First-principles data

Formula	Case	Method	Remark	Core-level Al 2p3/2 binding-energy shift (relative to the substrate's own line) [eV]
bare AlN(10-10)	surface Al atom (bonded to 3 N, and to N of the adsorbate; 0.2 Å above the adsorbate-free surface's top heavy atom) beside the adsorbed product of the step SiH3(NiPr2) → SiH3* + NiPr2*, coverage 1.08 per nm²	HSE06 ΔSCF on r2SCAN+rVV10 geometries	its lab check passed, but had no case like this; the product may have lower forms	0.73